First-principles data

Calculations on a shorted capacitor of tetragonal (P4mm) PbTiO3 (001) between Pt(001) electrodes (17 cation planes thick, ending in PbO, at -3% biaxial strain, fcc Pt strained to fit the film, abrupt single-domain model) with r2SCAN+rVV10 (remark: not checked against measurements) yield a ratio of the out-of-plane polarization in the middle of the film to that of the bulk of 96 %.
Calculations on an O atom (bonded to 3 Ga; 3.96 Å from the defect) at an O vacancy (charge 0; the missing O was bonded to 1 In and 2 Zn; nearest metals Zn at 1.9 Å, In at 1.9 Å, Zn at 2.3 Å, Ga at 2.8 Å and Ga at 3.0 Å) in InGaZnO₄ (amorphous) with HSE06 on r2SCAN geometries (remark: such values missed their lab check; a learned potential made the glass) yield a ¹⁷O C_Q of 5.52 MHz.